According to r2SCAN, a Ga atom (bonded to 4 O at 1.80 to 1.98 Å) in amorphous In-Ga-Zn-O (In:Ga:Zn = 1:3:6) (defect-free quenched configuration #2) (remark: such values missed their lab check; a learned potential made the glass) has a ⁷¹Ga quadrupolar coupling constant C_Q of 30.2 MHz and a ηQ of 0.35.
According to LAK on r²SCAN geometries, a Ga atom (bonded to 4 O; 3.25 Å from the defect) at an O vacancy holding one H (charge -1; as H on metal; the missing O was bonded to 2 In and 1 Ga; nearest metals Ga at 1.7 Å, In at 1.9 Å, Ga at 3.3 Å, Zn at 3.6 Å and In at 3.7 Å) in low-density non-crystalline InGaZnO₄ (mass density 4.75 g/cm³) (remark: such values missed their lab check; a learned potential made the glass; it may ionize in a larger cell; metals trap two of the electrons, and in HSE06 such forms are almost never as stable as charge +1; the sign means little, as η is near 1) has a ⁷¹Ga quadrupolar coupling constant C_Q of 12.3 MHz.
At the r2SCAN level, a Ga atom (neighbours O at 1.83, 1.84 and 1.88 Å; H at 1.56 Å; nearest metal Ga at 2.96 Å; 1.56 Å from the defect) at interstitial H (charge -1; as H on metal; nearest metals Ga at 1.6 Å, Ga at 2.1 Å, Ga at 2.9 Å, Zn at 3.1 Å and Zn at 3.2 Å) in amorphous gallium zinc oxide with an atomic Ga:Zn ratio of 2:1 (remark: such values missed their lab check; a learned potential made the glass; usually not the lowest form at this charge; includes a lasting rearrangement of the glass) shows a ⁷¹Ga quadrupolar coupling constant C_Q of -13.9 MHz and a ηQ of 0.42.
At the LAK on r²SCAN geometries level, a Ga atom (bonded to 5 O; 3.24 Å from the defect) at an O vacancy holding one H (charge +1; as H on metal; the missing O was bonded to 3 In and 1 Ga; nearest metals Ga at 1.8 Å, In at 2.3 Å, In at 2.4 Å, Ga at 3.2 Å and In at 3.3 Å) in amorphous indium gallium oxide with an atomic In:Ga ratio of 1:1 (remark: such values missed their lab check; a learned potential made the glass) shows a ⁷¹Ga quadrupolar coupling constant C_Q of -14.5 MHz.
According to HSE06 on r²SCAN geometries, a Ga atom (bonded to 5 O; 2.67 Å from the defect) at interstitial H (charge -1; as a hydroxyl; nearest metals Ga at 2.5 Å, Ga at 2.6 Å, Ga at 2.6 Å, Ga at 2.7 Å and Ga at 3.0 Å) in non-crystalline Ga₂O₃ (remark: such values missed their lab check; a learned potential made the glass; metals trap two of the electrons, and in HSE06 such forms are almost never as stable as charge +1) has a ⁷¹Ga quadrupolar coupling constant C_Q of -16.0 MHz.
At the LAK on r²SCAN geometries level, a Ga atom (bonded to 5 O; 3.17 Å from the defect) at interstitial H (charge -1; as H on metal; nearest metals Ga at 1.6 Å, In at 1.9 Å, Ga at 2.7 Å, Zn at 3.1 Å and Ga at 3.2 Å) in amorphous In-Ga-Zn-O (In:Ga:Zn = 2:2:1) (remark: such values missed their lab check; a learned potential made the glass; usually not the lowest form at this charge) shows a ⁷¹Ga quadrupolar coupling constant C_Q of 15.1 MHz.
At the r2SCAN level, a Ga atom (bonded to 4 O; 3.56 Å from the defect) at interstitial H (charge -1; as a hydroxyl; nearest metals Ga at 2.5 Å, Ga at 2.6 Å, Ga at 2.9 Å, Ga at 3.0 Å and Zn at 3.2 Å) in amorphous In-Ga-Zn-O (In:Ga:Zn = 1:2:1) (remark: such values missed their lab check; a learned potential made the glass; metals trap two of the electrons, and in HSE06 such forms are almost never as stable as charge +1) shows a ⁷¹Ga quadrupolar coupling constant C_Q of 14.3 MHz and a ηQ of 0.56.
According to LAK on r²SCAN geometries, a Ga atom (bonded to 4 O and 1 H; to 5 O without the defect; 1.91 Å from the defect) at an O vacancy holding one H (charge -1; as H on metal; the missing O was bonded to 2 In, 1 Ga and 1 Zn; nearest metals Zn at 1.9 Å, Ga at 2.0 Å, In at 2.1 Å, In at 2.4 Å and Ga at 3.4 Å) in amorphous In-Ga-Zn oxide (In:Ga:Zn = 3:1:2) (remark: such values missed their lab check; a learned potential made the glass; it may ionize in a larger cell; metals trap two of the electrons, and in HSE06 such forms are almost never as stable as charge +1) has a ⁷¹Ga quadrupolar coupling constant C_Q of 9.8 MHz.
At the r²SCAN with semicore states level, a Ga atom (bonded to 4 O at 1.80 to 1.87 Å) (the 3rd highest in coupling of 3 such) in amorphous gallium zinc oxide with an atomic Ga:Zn ratio of 1:2 (defect-free quenched configuration #2) (remark: such values missed their lab check; a learned potential made the glass) shows a ⁷¹Ga quadrupolar coupling constant C_Q of -18.5 MHz.
According to LAK on r²SCAN geometries, a Ga atom (bonded to 5 O; 3.45 Å from the defect) at interstitial H (charge -1; as a hydroxyl; nearest metals Ga at 2.6 Å, Zn at 2.7 Å, Ga at 3.1 Å, Ga at 3.2 Å and Ga at 3.3 Å) in amorphous gallium zinc oxide with an atomic Ga:Zn ratio of 5:1 (remark: such values missed their lab check; a learned potential made the glass; metals trap two of the electrons, and in HSE06 such forms are almost never as stable as charge +1; includes a lasting rearrangement of the glass) has a ⁷¹Ga quadrupolar coupling constant C_Q of -12.1 MHz.
At the r2SCAN level, a Ga atom (bonded to 4 O; 3.39 Å from the defect) at an O vacancy (charge +2; the missing O was bonded to 3 Ga; nearest metals Ga at 2.1 Å, Ga at 2.6 Å, Ga at 2.7 Å, Ga at 3.1 Å and Ga at 3.4 Å) in amorphous In-Ga oxide (In:Ga = 1:5) (remark: such values missed their lab check; a learned potential made the glass; includes a lasting rearrangement of the glass) shows a ⁷¹Ga quadrupolar coupling constant C_Q of 15.4 MHz and a ηQ of 0.79.
According to r2SCAN, a Ga atom (bonded to 4 O; 3.32 Å from the defect) at an O vacancy holding one H (charge -1; as H on metal; the missing O was bonded to 1 In, 1 Ga and 1 Zn; nearest metals In at 2.2 Å, In at 2.6 Å, Ga at 3.3 Å, Zn at 3.6 Å and Ga at 3.8 Å) in amorphous In-Ga-Zn-O (In:Ga:Zn = 2:1:1) (remark: such values missed their lab check; a learned potential made the glass; it may ionize in a larger cell; metals trap two of the electrons, and in HSE06 such forms are almost never as stable as charge +1; includes a lasting rearrangement of the glass) has a ⁷¹Ga quadrupolar coupling constant C_Q of -19.5 MHz and a ηQ of 0.34.
At the HSE06 on r²SCAN geometries level, a Ga atom (neighbours O at 1.84, 1.86 and 1.87 Å; H at 1.57 Å; nearest metal Ga at 2.97 Å; 1.57 Å from the defect) at an O vacancy holding one H (charge -1; as H on metal; the missing O was bonded to 3 Ga; nearest metals Ga at 1.8 Å, Ga at 1.9 Å, Ga at 2.3 Å, Zn at 3.1 Å and Zn at 3.2 Å) in amorphous gallium zinc oxide with an atomic Ga:Zn ratio of 1:1 (remark: such values missed their lab check; a learned potential made the glass; metals trap two of the electrons, and in HSE06 such forms are almost never as stable as charge +1) shows a ⁷¹Ga quadrupolar coupling constant C_Q of -10.3 MHz and a ηQ of 0.86.
At the r2SCAN level, a Ga atom (bonded to 5 O; to 4 O without the defect; 3.53 Å from the defect) at an O vacancy holding one H (charge +1; as H on metal; the missing O was bonded to 3 In and 1 Ga; nearest metals In at 2.0 Å, In at 2.2 Å, In at 2.3 Å, Ga at 2.9 Å and In at 3.7 Å) in amorphous indium gallium oxide with an atomic In:Ga ratio of 3:1 (remark: such values missed their lab check; a learned potential made the glass) shows a ⁷¹Ga quadrupolar coupling constant C_Q of -31.3 MHz and a ηQ of 0.35.
According to r²SCAN with semicore states, a Ga atom (bonded to 4 O at 1.81 to 1.90 Å) in amorphous In-Ga-Zn-O (In:Ga:Zn = 4:2:3) (defect-free quenched configuration #6) (remark: such values missed their lab check; a learned potential made the glass; the sign means little, as η is near 1) has a ⁷¹Ga quadrupolar coupling constant C_Q of -21.0 MHz.
According to LAK on r²SCAN geometries, a Ga atom (bonded to 4 O; to 5 O without the defect; 2.37 Å from the defect) at an O vacancy holding two H (charge +2; as one H on metal and a hydroxyl; the missing O was bonded to 3 Ga; nearest metals Ga at 1.8 Å, Ga at 2.4 Å, Ga at 2.8 Å, Ga at 2.9 Å and Ga at 3.1 Å) in amorphous In-Ga-Zn-O (In:Ga:Zn = 1:4:1) (remark: such values missed their lab check; a learned potential made the glass) has a ⁷¹Ga quadrupolar coupling constant C_Q of -22.1 MHz.
At the LAK on r²SCAN geometries level, a Ga atom (bonded to 4 O at 1.83 to 1.88 Å) in amorphous In-Ga-Zn-O (In:Ga:Zn = 3:2:1) (defect-free quenched configuration #1) (remark: such values missed their lab check; a learned potential made the glass) shows a ⁷¹Ga quadrupolar coupling constant C_Q of 17.7 MHz.
At the r2SCAN level, a Ga atom (bonded to 4 O; to 5 O without the defect; 2.08 Å from the defect) at an O vacancy (charge +2; the missing O was bonded to 2 Ga and 1 Zn; nearest metals Ga at 2.1 Å, Zn at 2.4 Å, Zn at 3.1 Å, Ga at 3.2 Å and Zn at 3.5 Å) in amorphous In-Ga-Zn oxide (In:Ga:Zn = 1:1:2) (remark: such values missed their lab check; a learned potential made the glass) shows a ⁷¹Ga quadrupolar coupling constant C_Q of 27.2 MHz and a ηQ of 0.71.
According to LAK on r²SCAN geometries, a Ga atom (bonded to 4 O; 3.96 Å from the defect) at an O vacancy holding one H (charge -1; as H on metal; the missing O was bonded to 1 Ga and 2 Zn; nearest metals Ga at 1.9 Å, Zn at 2.0 Å, Zn at 2.5 Å, Zn at 3.5 Å and Zn at 3.6 Å) in amorphous In-Ga-Zn-O (In:Ga:Zn = 1:1:4) (remark: such values missed their lab check; a learned potential made the glass; metals trap two of the electrons, and in HSE06 such forms are almost never as stable as charge +1; includes a lasting rearrangement of the glass) has a ⁷¹Ga quadrupolar coupling constant C_Q of 15.0 MHz.
At the HSE06 on r²SCAN geometries level, a Ga atom (bonded to 5 O; 3.50 Å from the defect) at interstitial H (charge +1; as a hydroxyl; nearest metals In at 2.5 Å, In at 2.6 Å, In at 2.7 Å, In at 2.9 Å and In at 3.1 Å) in amorphous In-Ga-Zn oxide (In:Ga:Zn = 10:1:1) (remark: such values missed their lab check; a learned potential made the glass; includes a lasting rearrangement of the glass) shows a ⁷¹Ga quadrupolar coupling constant C_Q of 7.4 MHz.
At the r2SCAN level, a Ga atom (bonded to 4 O at 1.81 to 1.93 Å) in amorphous In-Ga-Zn oxide (In:Ga:Zn = 3:1:1) (defect-free, quenched sample 3) (remark: such values missed their lab check; a learned potential made the glass) shows a ⁷¹Ga quadrupolar coupling constant C_Q of -21.7 MHz and a ηQ of 0.63.
At the LAK on r²SCAN geometries level, a Ga atom (bonded to 4 O; 3.48 Å from the defect) at interstitial H (charge -1; as H on metal; nearest metals Zn at 1.6 Å, Zn at 1.8 Å, Zn at 1.9 Å, Zn at 3.3 Å and Zn at 3.4 Å) in amorphous gallium zinc oxide with an atomic Ga:Zn ratio of 1:5 (remark: such values missed their lab check; a learned potential made the glass; usually not the lowest form at this charge; the sign means little, as η is near 1) shows a ⁷¹Ga quadrupolar coupling constant C_Q of -13.0 MHz.